First-principles data

Crystal, Space group, Case, Theory, Remark, Result
In2Pd3Sn3, R-3m, P = 5 GPa, optB88-vdW, -, electronic DOS in a window of about ±0.2 eV centered on the Fermi energy 0.349 states/eV per atom
GeSn, Amm2, -, DFT (PBEsol), -, electronic DOS in a window of about ±0.2 eV centered on the Fermi energy 0.383 states/eV per atom
Br6CrCs2, Fm-3m, uniaxial strain ε = +2% along [110], MS-B86bl, -, electronic DOS in a window of about ±0.2 eV centered on the Fermi energy 1.610 states/eV per atom; spin polarization P close to the Fermi level 52.86 %; maximum local spin moment 2.810 μB
FeGe2Mn, P4/mmm, "-2.25% equibiaxial strain in (100), other strain components zero", r2SCAN meta-GGA, doubtful: this method may have relaxed the cell to another structure than the given one, electronic DOS in a window of about ±0.2 eV centered on the Fermi energy 0.620 states/eV per atom; average Fermi velocity 3.775 10⁵ m/s; spin polarization P close to the Fermi level -20.42 %; maximum local spin moment 3.257 μB; average in-plane stress (tensile positive) -6.197 GPa
LuSbY, P4/nmm, -, r2SCAN meta-GGA, -, electronic DOS in a window of about ±0.2 eV centered on the Fermi energy 0.705 states/eV per atom; Hill shear modulus 41.44 GPa; Hill-averaged Young's modulus 103.4 GPa; stiffness matrix element C11 107.8 GPa; stiffness matrix element C12 56.01 GPa; stiffness matrix element C13 34.02 GPa
C2Ge3Pb, P3m1, ε_biax = -0.75% in the (11-20) plane, DFT-LDA, -, electronic DOS in a window of about ±0.2 eV centered on the Fermi energy 0.121 states/eV per atom
MnPd3Zn4, P4/mmm, ε_biax = +1% in the (001) plane, DFT (PBEsol), -, electronic DOS in a window of about ±0.2 eV centered on the Fermi energy 0.396 states/eV per atom; spin polarization P close to the Fermi level -17.28 %; maximum local spin moment 3.031 μB; strain energy E_s 0.735 meV atom⁻¹; average in-plane stress (tensile positive) 0.996 GPa
NbSn2S6, C2/m, -, TM, -, electronic DOS in a window of about ±0.2 eV centered on the Fermi energy 0.218 states/eV per atom
Ge2W, I4/mmm, -, optB88-vdW, -, electronic DOS in a window of about ±0.2 eV centered on the Fermi energy 0.327 states/eV per atom; average Fermi velocity 4.503 10⁵ m/s
IrIn2, Fm-3m, -, DFT (PBEsol), -, electronic DOS in a window of about ±0.2 eV centered on the Fermi energy 0.487 states/eV per atom; average Fermi velocity 8.338 10⁵ m/s; Hill shear modulus 35.05 GPa; Hill-averaged Young's modulus 96.07 GPa; stiffness matrix element C11 168.4 GPa; stiffness matrix element C12 101.5 GPa
Co7Ti, Fm-3m, ε_biax = -0.75% in the (001) plane, vdW-DF2, -, electronic DOS in a window of about ±0.2 eV centered on the Fermi energy 1.361 states/eV per atom; spin polarization P close to the Fermi level -31.05 %; maximum local spin moment 1.242 μB
CN2NbW2, Amm2, "-3% strain along the [100] axis, no transverse cell relaxation", SCAN, -, electronic DOS in a window of about ±0.2 eV centered on the Fermi energy 0.290 states/eV per atom
Co4MnPd, P3m1, -, OFR2, -, electronic DOS in a window of about ±0.2 eV centered on the Fermi energy 1.121 states/eV per atom; spin polarization P close to the Fermi level -23.25 %; maximum local spin moment 3.041 μB
Ag4AuCuSn4, Pm, P = 2 GPa, SCAN, -, electronic DOS in a window of about ±0.2 eV centered on the Fermi energy 0.291 states/eV per atom
Cu2IrMo4Rh, P4/mmm, -, DFT-LDA, -, electronic DOS in a window of about ±0.2 eV centered on the Fermi energy 1.120 states/eV per atom
GaPu, R-3m, -, DFT-LDA, not the ground state; doubtful: it relaxed to a cell whose proportions differ from the given one's by over 8%, electronic DOS in a window of about ±0.2 eV centered on the Fermi energy 1.912 states/eV per atom; average Fermi velocity 1.911 10⁵ m/s; spin polarization P close to the Fermi level -21.05 %; maximum local spin moment 0.732 μB; energy relative to the I4/mmm phase 68.96 meV atom⁻¹